- amorphous In-Ga-Zn oxide (In:Ga:Zn = 10:1:1), O atom (bonded to 3 In and 1 Ga; 2.84 Å from the defect) at interstitial H (charge +1; as a hydroxyl; nearest metals In at 2.6 Å, In at 2.6 Å, Ga at 2.7 Å, In at 3.1 Å and Zn at 3.2 Å): HSE06 on r²SCAN geometries (remark: such values missed their lab check; a learned potential made the glass) NQCC C_Q for ¹⁷O -2.22 MHz
- reduced-density amorphous InGaZnO₄ (ρ = 5.53 g cm⁻³), O atom (bonded to 1 In and 2 Ga at 1.84 to 2.15 Å), quenched structure 4, no defects: r2SCAN (remark: such values missed their lab check; a learned potential made the glass) NQCC C_Q for ¹⁷O 5.25 MHz, ηQ 0.48
- amorphous In-Ga-Zn oxide (In:Ga:Zn = 1:2:1), O atom (bonded to 1 In, 1 Ga and 1 Zn at 1.81 to 2.08 Å), defect-free, quenched sample 1: HSE06 on r²SCAN geometries (remark: such values missed their lab check; a learned potential made the glass) NQCC C_Q for ¹⁷O 5.17 MHz
- amorphous In-Ga-Zn oxide (In:Ga:Zn = 4:2:3), O atom (bonded to 1 In, 1 Ga and 2 Zn; 3.30 Å from the defect) at an O vacancy (charge 0; the missing O was bonded to 3 In and 1 Zn; nearest metals In at 1.8 Å, Zn at 1.8 Å, In at 2.5 Å, In at 3.1 Å and Zn at 3.6 Å): r2SCAN (remark: such values missed their lab check; a learned potential made the glass) NQCC C_Q for ¹⁷O -2.20 MHz, ηQ 0.77
- non-crystalline In–Ga–Zn oxide with [In]:[Ga]:[Zn] = 4:1:1, O atom (bonded to 3 In; to 3 In and 1 Ga without the defect; 2.72 Å from the defect) at an O vacancy holding one H (charge +1; as H on metal; the missing O was bonded to 1 In and 2 Ga; nearest metals Ga at 1.8 Å, In at 2.3 Å, Ga at 2.7 Å, In at 3.6 Å and In at 3.6 Å): LAK on r²SCAN geometries (remark: such values missed their lab check; a learned potential made the glass; the sign means little, as η is near 1) NQCC C_Q for ¹⁷O 2.92 MHz
- non-crystalline In–Ga–Zn oxide with [In]:[Ga]:[Zn] = 1:3:2, O atom (bonded to 2 Ga and 2 Zn at 1.87 to 2.08 Å), quenched structure 3, no defects: LAK on r²SCAN geometries (remark: such values missed their lab check; a learned potential made the glass; the sign means little, as η is near 1) NQCC C_Q for ¹⁷O -2.20 MHz
- non-crystalline In–Ga–Zn oxide with [In]:[Ga]:[Zn] = 2:1:3, O atom (bonded to 3 In and 1 Zn; 3.70 Å from the defect) at interstitial H (charge -1; as a hydroxyl; nearest metals Zn at 2.3 Å, Zn at 2.4 Å, Zn at 2.5 Å, In at 2.5 Å and Zn at 2.7 Å): r2SCAN (remark: such values missed their lab check; a learned potential made the glass; it may ionize in a larger cell; metals trap two of the electrons, and in HSE06 such forms are almost never as stable as charge +1; includes a lasting rearrangement of the glass) NQCC C_Q for ¹⁷O 1.45 MHz, ηQ 0.56
- amorphous gallium-zinc oxide (2:1 Ga:Zn), O atom (bonded to 2 Ga and 1 Zn at 1.84 to 1.90 Å), quenched structure 2, no defects: r²SCAN with semicore states (remark: such values missed their lab check; a learned potential made the glass) NQCC C_Q for ¹⁷O 5.33 MHz
- non-crystalline In–Ga–Zn oxide with [In]:[Ga]:[Zn] = 3:2:1, O atom (bonded to 1 In, 1 Ga and 1 Zn; 2.53 Å from the defect) at an O vacancy holding one H (charge -1; as H on metal; the missing O was bonded to 2 In and 1 Zn; nearest metals In at 2.0 Å, Zn at 2.3 Å, In at 2.5 Å, Ga at 2.8 Å and Ga at 3.4 Å): HSE06 on r²SCAN geometries (remark: such values missed their lab check; a learned potential made the glass; it may ionize in a larger cell; metals trap two of the electrons, and in HSE06 such forms are almost never as stable as charge +1) NQCC C_Q for ¹⁷O 5.60 MHz
- non-crystalline In–Ga–Zn oxide with [In]:[Ga]:[Zn] = 2:1:1, O atom (bonded to 1 In, 1 Ga and 2 Zn at 1.83 to 2.22 Å), quenched structure 7, no defects: r²SCAN with semicore states (remark: such values missed their lab check; a learned potential made the glass) NQCC C_Q for ¹⁷O 2.06 MHz
- non-crystalline In–Ga–Zn oxide with [In]:[Ga]:[Zn] = 3:1:2, O atom (bonded to 2 In and 1 Zn; 3.85 Å from the defect) at interstitial H (charge -1; as H on metal; nearest metals Zn at 1.8 Å, In at 1.9 Å, In at 2.8 Å, Zn at 3.1 Å and Ga at 3.3 Å): LAK on r²SCAN geometries (remark: such values missed their lab check; a learned potential made the glass; usually not the lowest form at this charge) NQCC C_Q for ¹⁷O 3.79 MHz
- non-crystalline In–Ga–Zn oxide with [In]:[Ga]:[Zn] = 2:2:1, O atom (of a hydroxyl; neighbours Ga at 1.83 Å (which has 4 O), In at 2.18 Å (5 O); H at 0.986 Å; 0.99 Å from the defect) at interstitial H (charge +1; as a hydroxyl; nearest metals Ga at 2.3 Å, Ga at 2.5 Å, Zn at 2.6 Å, In at 2.7 Å and Zn at 3.2 Å): r2SCAN (remark: such values missed their lab check; a learned potential made the glass) NQCC C_Q for ¹⁷O 6.05 MHz, ηQ 0.77
- amorphous In-Ga-Zn oxide (In:Ga:Zn = 1:1:4), O atom (neighbours Zn at 1.94 Å (which has 5 O), Zn at 2.02 Å (4 O), In at 2.08 Å (5 O), Zn at 2.19 Å (4 O); 2.21 Å from the defect) at an O vacancy holding one H (charge -1; as H on metal; the missing O was bonded to 1 In and 3 Zn; nearest metals Ga at 1.5 Å, In at 1.8 Å, Zn at 2.5 Å, Zn at 2.6 Å and Zn at 3.3 Å): HSE06 on r²SCAN geometries (remark: such values missed their lab check; a learned potential made the glass; metals trap two of the electrons, and in HSE06 such forms are almost never as stable as charge +1) NQCC C_Q for ¹⁷O 3.74 MHz, ηQ 0.34
- non-crystalline In–Ga–Zn oxide with [In]:[Ga]:[Zn] = 1:4:1, O atom (bonded to 1 In and 2 Ga; 3.40 Å from the defect) at interstitial H (charge +1; as a hydroxyl; nearest metals Ga at 2.5 Å, Zn at 2.5 Å, In at 3.0 Å, Ga at 3.4 Å and In at 3.4 Å): LAK on r²SCAN geometries (remark: such values missed their lab check; a learned potential made the glass) NQCC C_Q for ¹⁷O 4.05 MHz
- amorphous indium-gallium oxide (1:1 In:Ga), O atom (bonded to 3 In and 1 Ga; 3.83 Å from the defect) at an O vacancy holding two H (charge 0; as two H on metals; the missing O was bonded to 1 In and 2 Ga; nearest metals Ga at 1.9 Å, Ga at 2.0 Å, In at 2.2 Å, In at 3.5 Å and Ga at 3.7 Å): r2SCAN (remark: such values missed their lab check; a learned potential made the glass; the sign means little, as η is near 1) NQCC C_Q for ¹⁷O -2.34 MHz, ηQ 1
- amorphous gallium-zinc oxide (5:1 Ga:Zn), O atom (neighbours Ga at 1.88 Å (which has 4 O), Ga at 1.91 Å (6 O), Zn at 1.94 Å (4 O); 2.53 Å from the defect) at interstitial H (charge -1; as H on metal; nearest metals Ga at 1.5 Å, Ga at 2.0 Å, Ga at 3.2 Å, Zn at 3.3 Å and Ga at 3.6 Å): r2SCAN (remark: such values missed their lab check; a learned potential made the glass; usually not the lowest form at this charge; includes a lasting rearrangement of the glass) NQCC C_Q for ¹⁷O 5.93 MHz, ηQ 0.33
- amorphous indium-gallium oxide (3:1 In:Ga), O atom (bonded to 2 In and 1 Ga; 3.78 Å from the defect) at an O vacancy holding two H (charge 0; as two H on metals; the missing O was bonded to 2 In and 2 Ga; nearest metals Ga at 2.1 Å, In at 2.1 Å, Ga at 2.2 Å, In at 2.5 Å and Ga at 3.3 Å): LAK on r²SCAN geometries (remark: such values missed their lab check; a learned potential made the glass) NQCC C_Q for ¹⁷O 4.80 MHz
- non-crystalline In–Ga–Zn oxide with [In]:[Ga]:[Zn] = 2:1:2, O atom (bonded to 1 In and 3 Zn; 3.81 Å from the defect) at interstitial H (charge +1; as a hydroxyl; nearest metals In at 2.5 Å, In at 2.7 Å, In at 2.8 Å, Zn at 2.8 Å and In at 2.9 Å): LAK on r²SCAN geometries (remark: such values missed their lab check; a learned potential made the glass; includes a lasting rearrangement of the glass) NQCC C_Q for ¹⁷O -2.42 MHz
- amorphous Ga-Zn oxide (Ga:Zn = 1:2), O atom (bonded to 1 Ga and 3 Zn at 1.84 to 2.14 Å), defect-free, quenched sample 2: LAK on r²SCAN geometries (remark: such values missed their lab check; a learned potential made the glass; the sign means little, as η is near 1) NQCC C_Q for ¹⁷O -3.21 MHz
- amorphous indium-zinc oxide (1:1 In:Zn), O atom (bonded to 3 In and 1 Zn; 2.62 Å from the defect) at interstitial H (charge -1; as H on metal; nearest metals Zn at 1.7 Å, In at 1.8 Å, Zn at 2.5 Å, In at 2.8 Å and Zn at 3.3 Å): LAK on r²SCAN geometries (remark: such values missed their lab check; a learned potential made the glass; usually not the lowest form at this charge) NQCC C_Q for ¹⁷O 1.33 MHz